Relaxed structures from a DFT study of O3 adsorbed on bare Ni(100)

They can include metastable forms and reference structures, such as a clean host or a free molecule. Learned potentials proposed many of the starting structures, and made any amorphous part.

A slab (Ni64O3, net moment 50 μB), relaxed in r2SCAN+rVV10 with the first 32 atoms held:
67
Lattice="9.8011 0 0 0 9.8011 0 0 0 22" pbc="T T F"
Ni 1.225 1.225 5
Ni 3.675 1.225 5
Ni 6.126 1.225 5
Ni 8.576 1.225 5
Ni 1.225 3.675 5
Ni 3.675 3.675 5
Ni 6.126 3.675 5
Ni 8.576 3.675 5
Ni 1.225 6.126 5
Ni 3.675 6.126 5
Ni 6.126 6.126 5
Ni 8.576 6.126 5
Ni 1.225 8.576 5
Ni 3.675 8.576 5
Ni 6.126 8.576 5
Ni 8.576 8.576 5
Ni 0 0 6.733
Ni 2.45 0 6.733
Ni 4.901 0 6.733
Ni 7.351 0 6.733
Ni 0 2.45 6.733
Ni 2.45 2.45 6.733
Ni 4.901 2.45 6.733
Ni 7.351 2.45 6.733
Ni 0 4.901 6.733
Ni 2.45 4.901 6.733
Ni 4.901 4.901 6.733
Ni 7.351 4.901 6.733
Ni 0 7.351 6.733
Ni 2.45 7.351 6.733
Ni 4.901 7.351 6.733
Ni 7.351 7.351 6.733
Ni 6.126 1.225 8.447
Ni 6.126 3.671 8.437
Ni 6.126 8.581 8.437
Ni 1.225 1.225 8.482
Ni 3.695 1.225 8.535
Ni 8.557 1.225 8.535
Ni 1.225 3.674 8.477
Ni 3.683 3.67 8.506
Ni 8.569 3.67 8.506
Ni 1.225 6.126 8.486
Ni 3.678 6.126 8.5
Ni 6.126 6.126 8.475
Ni 8.574 6.126 8.5
Ni 1.225 8.578 8.477
Ni 3.683 8.582 8.506
Ni 8.569 8.582 8.506
Ni 0.006 4.901 10.146
Ni 2.445 4.902 10.146
Ni 0.006 7.35 10.146
Ni 2.444 7.35 10.146
Ni 0.01 2.453 10.155
Ni 2.44 2.453 10.155
Ni 4.873 4.92 10.222
Ni 7.379 4.92 10.222
Ni 4.873 7.331 10.222
Ni 7.379 7.331 10.222
Ni 0.01 9.799 10.155
Ni 2.441 9.799 10.155
Ni 4.898 2.472 10.315
Ni 7.354 2.473 10.315
Ni 4.898 9.78 10.315
Ni 7.354 9.78 10.315
O 6.126 3.91 11.141
O 6.126 8.342 11.141
O 6.126 1.226 11.15

A slab (Ni64O3, net moment 41 μB), relaxed in rev-vdW-DF2 with the first 32 atoms held:
67
Lattice="9.8913 0 0 0 9.8913 0 0 0 22.2024" pbc="T T F"
Ni 1.236 1.236 5.046
Ni 3.709 1.236 5.046
Ni 6.182 1.236 5.046
Ni 8.655 1.236 5.046
Ni 1.236 3.709 5.046
Ni 3.709 3.709 5.046
Ni 6.182 3.709 5.046
Ni 8.655 3.709 5.046
Ni 1.236 6.182 5.046
Ni 3.709 6.182 5.046
Ni 6.182 6.182 5.046
Ni 8.655 6.182 5.046
Ni 1.236 8.655 5.046
Ni 3.709 8.655 5.046
Ni 6.182 8.655 5.046
Ni 8.655 8.655 5.046
Ni 0 0 6.795
Ni 2.473 0 6.795
Ni 4.946 0 6.795
Ni 7.419 0 6.795
Ni 0 2.473 6.795
Ni 2.473 2.473 6.795
Ni 4.946 2.473 6.795
Ni 7.419 2.473 6.795
Ni 0 4.946 6.795
Ni 2.473 4.946 6.795
Ni 4.946 4.946 6.795
Ni 7.419 4.946 6.795
Ni 0 7.419 6.795
Ni 2.473 7.419 6.795
Ni 4.946 7.419 6.795
Ni 7.419 7.419 6.795
Ni 1.247 3.71 8.549
Ni 6.172 3.71 8.549
Ni 8.655 3.71 8.545
Ni 1.228 1.223 8.568
Ni 3.709 1.239 8.559
Ni 6.19 1.224 8.568
Ni 8.655 1.233 8.56
Ni 3.709 3.71 8.563
Ni 1.228 6.194 8.568
Ni 3.71 6.18 8.559
Ni 6.19 6.195 8.568
Ni 8.655 6.186 8.56
Ni 1.218 8.655 8.579
Ni 3.709 8.655 8.557
Ni 6.201 8.655 8.579
Ni 8.655 8.655 8.578
Ni 0.006 2.499 10.234
Ni 7.412 2.5 10.234
Ni 0.006 4.919 10.234
Ni 7.412 4.919 10.234
Ni 4.935 -0.001 10.251
Ni 2.473 2.471 10.254
Ni 4.946 2.471 10.254
Ni 2.473 4.948 10.254
Ni 4.946 4.948 10.254
Ni 2.484 7.42 10.251
Ni 4.936 7.42 10.251
Ni 2.483 9.89 10.251
Ni 0.045 0.043 10.35
Ni 7.372 0.043 10.35
Ni 0.048 7.377 10.351
Ni 7.373 7.376 10.351
O 8.656 7.446 11.748
O 8.654 9.866 11.746
O 8.655 8.654 12.586

A slab (Ni64O3, net moment 41.2 μB), relaxed in vdW-DF2 with the first 32 atoms held:
67
Lattice="10.2343 0 0 0 10.2343 0 0 0 22.9724" pbc="T T F"
Ni 1.279 1.279 5.221
Ni 3.837 1.279 5.221
Ni 6.397 1.279 5.221
Ni 8.955 1.279 5.221
Ni 1.279 3.837 5.221
Ni 3.837 3.837 5.221
Ni 6.397 3.837 5.221
Ni 8.955 3.837 5.221
Ni 1.279 6.397 5.221
Ni 3.837 6.397 5.221
Ni 6.397 6.397 5.221
Ni 8.955 6.397 5.221
Ni 1.279 8.955 5.221
Ni 3.837 8.955 5.221
Ni 6.397 8.955 5.221
Ni 8.955 8.955 5.221
Ni 0 0 7.031
Ni 2.558 0 7.031
Ni 5.118 0 7.031
Ni 7.676 0 7.031
Ni 0 2.558 7.031
Ni 2.558 2.558 7.031
Ni 5.118 2.558 7.031
Ni 7.676 2.558 7.031
Ni 0 5.118 7.031
Ni 2.558 5.118 7.031
Ni 5.118 5.118 7.031
Ni 7.676 5.118 7.031
Ni 0 7.676 7.031
Ni 2.558 7.676 7.031
Ni 5.118 7.676 7.031
Ni 7.676 7.676 7.031
Ni 1.291 3.838 8.842
Ni 6.385 3.838 8.842
Ni 8.955 3.838 8.84
Ni 1.269 1.264 8.865
Ni 3.837 1.282 8.854
Ni 6.406 1.264 8.865
Ni 8.955 1.27 8.866
Ni 3.838 3.838 8.86
Ni 1.269 6.411 8.865
Ni 3.838 6.394 8.854
Ni 6.406 6.412 8.865
Ni 8.955 6.406 8.866
Ni 1.255 8.955 8.879
Ni 3.838 8.955 8.852
Ni 6.421 8.955 8.88
Ni 8.955 8.955 8.887
Ni 0.01 2.592 10.579
Ni 2.559 2.556 10.601
Ni 5.117 2.556 10.601
Ni 7.666 2.592 10.579
Ni 0.01 5.084 10.579
Ni 2.559 5.12 10.601
Ni 5.117 5.12 10.601
Ni 7.666 5.084 10.579
Ni 2.574 7.677 10.599
Ni 5.103 7.677 10.599
Ni 2.573 10.233 10.599
Ni 5.102 10.233 10.599
Ni 0.082 0.056 10.731
Ni 7.593 0.056 10.731
Ni 0.084 7.621 10.732
Ni 7.594 7.62 10.732
O 8.956 7.69 12.105
O 8.954 10.222 12.103
O 8.955 8.954 12.981

A slab (Ni64O3, net moment 39.9 μB), relaxed in rev-vdW-DF2 with the first 32 atoms held:
67
Lattice="9.8913 0 0 0 9.8913 0 0 0 22.2024" pbc="T T F"
Ni 1.236 1.236 5.046
Ni 3.709 1.236 5.046
Ni 6.182 1.236 5.046
Ni 8.655 1.236 5.046
Ni 1.236 3.709 5.046
Ni 3.709 3.709 5.046
Ni 6.182 3.709 5.046
Ni 8.655 3.709 5.046
Ni 1.236 6.182 5.046
Ni 3.709 6.182 5.046
Ni 6.182 6.182 5.046
Ni 8.655 6.182 5.046
Ni 1.236 8.655 5.046
Ni 3.709 8.655 5.046
Ni 6.182 8.655 5.046
Ni 8.655 8.655 5.046
Ni 0 0 6.795
Ni 2.473 0 6.795
Ni 4.946 0 6.795
Ni 7.419 0 6.795
Ni 0 2.473 6.795
Ni 2.473 2.473 6.795
Ni 4.946 2.473 6.795
Ni 7.419 2.473 6.795
Ni 0 4.946 6.795
Ni 2.473 4.946 6.795
Ni 4.946 4.946 6.795
Ni 7.419 4.946 6.795
Ni 0 7.419 6.795
Ni 2.473 7.419 6.795
Ni 4.946 7.419 6.795
Ni 7.419 7.419 6.795
Ni 6.182 1.236 8.505
Ni 6.182 3.704 8.492
Ni 6.182 6.182 8.537
Ni 6.182 8.66 8.492
Ni 1.236 1.236 8.561
Ni 3.735 1.237 8.598
Ni 8.629 1.237 8.598
Ni 1.237 3.707 8.557
Ni 3.719 3.7 8.574
Ni 8.645 3.7 8.574
Ni 1.237 6.182 8.555
Ni 3.719 6.182 8.57
Ni 8.646 6.182 8.57
Ni 1.236 8.657 8.557
Ni 3.719 8.664 8.574
Ni 8.645 8.664 8.574
Ni 0.006 4.949 10.246
Ni 2.468 4.949 10.246
Ni 0.006 7.415 10.246
Ni 2.467 7.416 10.246
Ni 0.005 2.475 10.254
Ni 2.468 2.475 10.254
Ni 4.926 4.966 10.306
Ni 7.439 4.967 10.307
Ni 4.926 7.398 10.307
Ni 7.439 7.398 10.307
Ni 0.005 9.889 10.254
Ni 2.468 9.889 10.254
Ni 4.963 2.487 10.41
Ni 7.402 2.487 10.411
Ni 4.963 9.878 10.411
Ni 7.402 9.878 10.411
O 6.182 1.237 11.216
O 6.182 3.912 11.185
O 6.182 8.452 11.185

A slab (Ni64O3, net moment 41.6 μB), relaxed in vdW-DF2 with the first 32 atoms held:
67
Lattice="10.2343 0 0 0 10.2343 0 0 0 22.9724" pbc="T T F"
Ni 1.279 1.279 5.221
Ni 3.837 1.279 5.221
Ni 6.397 1.279 5.221
Ni 8.955 1.279 5.221
Ni 1.279 3.837 5.221
Ni 3.837 3.837 5.221
Ni 6.397 3.837 5.221
Ni 8.955 3.837 5.221
Ni 1.279 6.397 5.221
Ni 3.837 6.397 5.221
Ni 6.397 6.397 5.221
Ni 8.955 6.397 5.221
Ni 1.279 8.955 5.221
Ni 3.837 8.955 5.221
Ni 6.397 8.955 5.221
Ni 8.955 8.955 5.221
Ni 0 0 7.031
Ni 2.558 0 7.031
Ni 5.118 0 7.031
Ni 7.676 0 7.031
Ni 0 2.558 7.031
Ni 2.558 2.558 7.031
Ni 5.118 2.558 7.031
Ni 7.676 2.558 7.031
Ni 0 5.118 7.031
Ni 2.558 5.118 7.031
Ni 5.118 5.118 7.031
Ni 7.676 5.118 7.031
Ni 0 7.676 7.031
Ni 2.558 7.676 7.031
Ni 5.118 7.676 7.031
Ni 7.676 7.676 7.031
Ni 6.397 1.279 8.787
Ni 6.397 3.83 8.78
Ni 6.397 6.397 8.839
Ni 6.397 8.963 8.78
Ni 1.279 1.279 8.863
Ni 3.865 1.28 8.904
Ni 8.928 1.28 8.904
Ni 1.28 3.835 8.857
Ni 3.85 3.83 8.876
Ni 8.943 3.83 8.875
Ni 1.28 6.396 8.854
Ni 3.85 6.397 8.873
Ni 8.943 6.397 8.872
Ni 1.279 8.958 8.857
Ni 3.85 8.963 8.875
Ni 8.943 8.963 8.875
Ni 0.002 2.562 10.605
Ni 2.557 2.562 10.605
Ni 0.004 5.122 10.595
Ni 2.555 5.122 10.596
Ni 0.004 7.671 10.595
Ni 2.555 7.671 10.596
Ni 0.002 10.231 10.605
Ni 2.557 10.231 10.605
Ni 5.081 5.143 10.681
Ni 7.713 5.143 10.681
Ni 5.081 7.651 10.681
Ni 7.713 7.651 10.681
Ni 5.114 2.571 10.77
Ni 7.679 2.571 10.77
Ni 5.114 10.222 10.77
Ni 7.679 10.223 10.77
O 6.397 1.28 11.57
O 6.397 4.111 11.562
O 6.397 8.683 11.562
